First-principles data

With LAK + Landauer transport, we obtain for the fcc Ir(111)/bcc Mo(110)/fcc Ir(111) trilayer with a spacer 4 atomic planes thick (stack listed bottom to top, 15:14:15 surface unit cells, maximum strain 1.4%, twist between close-packed rows of successive crystals 11° then 11°, leads aligned) (remark: the same calculation in r2SCAN missed its lab check on sharp joins of pure metals; an idealized interface) a resistance-area product of 1.81 fΩ m², a mean electron reflection probability of 77.0 % and a specific Landauer conductance (per unit area) of 0.4263 ×10¹⁵ S/m². Calculations on the hcp Ru(0001) / 4 atomic planes of hcp Ti(0001) / hcp Ru(0001) junction (stacking sequence from the bottom, 16:13:16 surface-cell match, coherency strain at most 1.5%, relative azimuthal rotation of close-packed rows between neighbours 14° then 14°) with LAK + Landauer transport (remark: the same calculation in r2SCAN missed its lab check on sharp joins of pure metals; an idealized interface) yield a resistance-area product of 1.90 fΩ m², a mean electron reflection probability of 76.2 % and a specific Landauer conductance (per unit area) of 0.4007 ×10¹⁵ S/m². With PBEsol + Landauer transport, we obtain for the face-centred cubic Cu(111) / S / face-centred cubic Cu(111) stack with S at 3 × 10¹⁴ cm⁻² (from the lower lead upward, close-packed rows aligned, the leads mutually twinned) (remark: the same calculation in r2SCAN missed its lab check on sharp joins of pure metals; an idealized interface) a resistance-area product of 0.358 fΩ m², a mean electron reflection probability of 28.5 % and a specific Landauer conductance (per unit area) of 0.7967 ×10¹⁵ S/m². Calculations on the bcc Ta(110) / Si-terminated fluorite CoSi2(111) junction (listed from the bottom up, matched at 8:5 surface cells, strained by up to 0.8%, each crystal's close-packed rows turned from the last one's by 25°) with PBEsol + Landauer transport (remark: the same calculation in r2SCAN missed its lab check on sharp joins of pure metals; an idealized interface) yield a resistance-area product of 1.35 fΩ m², an average electron reflection coefficient, incident from the bottom Ta of 74.3 %, a mean electron reflection probability for incidence from the upper CoSi2 of 46.4 % and a specific Landauer conductance (per unit area) of 0.4481 ×10¹⁵ S/m².